Task: estimate the optB86b-vdW on r²SCAN geometries result for La on Rh's site in RhSi in Pnma (rich limits set by the pure elements or spontaneous vacancies, ignoring other compounds) (remark: not checked against measurements).
Answer: solution energy (Rh-rich, La from bulk La) 3.12 eV and solution energy (Si-rich, La from bulk La) 1.56 eV

Q: What does r2SCAN give for Zn at the Σ9 symmetric tilt GB in bcc W with boundary plane (114) and tilt axis [1-10] (segregant areal density 1.17 nm^-2) (remark: this method missed its lab check)?
A: The segregation energy from its most stable site in bulk W (negative if bound) (most stable site) is -0.97 eV.

Q: What does r²SCAN on r²SCAN+rVV10 geometries give for a surface F atom (bonded to Si, and to Zr of the adsorbate; level with the adsorbate-free surface's top heavy atom) beside reacted ZrCl4 (split into Cl3FZr (with F from the slab, on F) and Cl (on Si)) on Si(111) with a full monolayer of F, one bound to each top Si atom (surface concentration Γ = 0.87 nm⁻²) (remark: an idealized termination; other products may be lower)?
A: The Bader charge of F (ground state) is -0.87 e and the Bader charge of F (with the core hole, counting its charge) is -0.09 e.

Q: What does PBEsol on r²SCAN geometries give for vacancy-mediated Pd diffusion in Al3Ni2 in P-3m1 (substitutional on the Ni site, paired with V_Ni) (remark: not checked against measurements)?
A: The solute-vacancy binding energy (positive if they attract) is 0.04 eV.

Q: What does HSE06+rVV10 on r²SCAN+rVV10 geometries give for single Sr atom on free-standing ML 1T-PtS2 with a top-bottom S vacancy pair at the shortest possible separation (remark: the same calculation in r2SCAN+rVV10 missed its lab check; the empty opening is metastable)?
A: The binding energy (at its deepest site, against the free atom, positive if bound) is 5.21 eV, the energy relative to the free atom (at the transition state for passing through) is -2.79 eV, the energy relative to an adatom on the pristine sheet (at its deepest site) is -2.31 eV and the energy relative to an adatom on the pristine sheet (at the transition state for passing through) is 0.10 eV.

Task: estimate the r2SCAN result for an In atom (bonded to 6 O; 2.90 Å from the defect) at an O vacancy holding two H (charge +2; as one H on metal and a hydroxyl; the missing O was bonded to 2 In and 2 Zn; nearest metals Zn at 1.9 Å, In at 2.2 Å, In at 2.5 Å, Zn at 2.6 Å and Ga at 3.3 Å) in amorphous mixed oxide of indium, gallium and zinc in the atomic proportions 1:1:2 (remark: not checked against measurements; a learned potential made the glass; without the cell's charged background, about 0.2 eV higher per unit of positive charge; with the core hole its sign may differ).
Answer: initial-state In 1s binding-energy shift (relative to its element's mean in the defect-free film) -0.19 eV and initial-state In 1s binding-energy shift (relative to the same atom without the defect) 0.38 eV

Task: estimate the optB88-vdW//rev-vdW-DF2 result for CH3OH* + Cl* → CH3O* + HCl* on Ru(0001) predosed to 5.9 Cl per nm² (cell cross-section 1.02 nm^2) (remark: not checked against measurements).
Answer: reaction energy (each species adsorbed separately) 1.03 eV

Task: estimate the rev-vdW-DF2 result for adsorbed CH4 on Mo(321) with preadsorbed CH3 at 7.2 per nm² (cell cross-section 1.11 nm^2) (remark: this method missed its lab check on clean surfaces; the search may have missed a lower arrangement of the layer).
Answer: adsorption energy (negative if bound) -0.20 eV and change in adsorption energy from the clean surface (positive if weaker) 0.03 eV

Task: estimate the r²SCAN+rVV10 with HSE06 band edges result for substitutional Cl on the Sb site in AlGaSb2 in P-4m2 (ordered alloy) (remark: spin-orbit coupling matters here, and is left out).
Answer: transition level above valence band (+2/0) 0.64 eV and transition level below conduction band (+2/0) 0.46 eV

Task: estimate the RPBE on r²SCAN+rVV10 geometries result for a short-circuited metal-ferroelectric-metal capacitor with (001)-oriented Pca21 Hf0.5Zr0.5O2 and ZrN(110) electrodes (8-cation-layer ordered-alloy film, NaCl-type ZrN coherently strained to it, single domain, atomically abrupt interfaces, cubic fluorite as the polarization reference) (remark: the same calculation in HSE06 missed its lab check; the electrode is strained by up to 6.4%; an electrode reconstructed).
Answer: electron barrier (interface that the polarization points away from) 0.96 eV, electron barrier (interface that the polarization points toward) 0.73 eV, hole barrier (interface that the polarization points away from) 3.19 eV and hole barrier (interface that the polarization points toward) 3.42 eV

Q: What does rev-vdW-DF2 give for the reaction Ru(chd)* → Ru* + chd* on Al/Ru-terminated RuAl(110) (chd: 1,3-cyclohexadiene) (remark: this method missed its lab check)?
A: The activation barrier from the adsorbed reactant is 0.92 eV.

Q: What does ωB97M-V/SMD//B3LYP-D4 give for W–N bond scission in WO2(OH)-NHWO2OH (oxidized W nitride surface cluster) by aqueous HF in the presence of H3O⁺ (microsolvated by 3 additional H2O, c(preassociated etchant) = 1 mol/L, entering ligand first adds to the metal center) (remark: this method missed its lab check; includes the metal's uptake of water; the metal may hold too few waters; forms with a further bridge, which can be much lower, were left out)?
A: The electronic energy of the reactant complex relative to the separated reactants is -133.4 kJ/mol, the electronic energy of the first transition state relative to the separated reactants (W-F forms and H transfer) is -116.8 kJ/mol, the electronic energy of the intermediate relative to the separated reactants (with the bond whole and a new group other than water on the metal) is -176.1 kJ/mol, the electronic energy of the second transition state relative to the separated reactants (W-N breaks) is -142.6 kJ/mol and the electronic energy of the product complex relative to the separated reactants is -237.0 kJ/mol.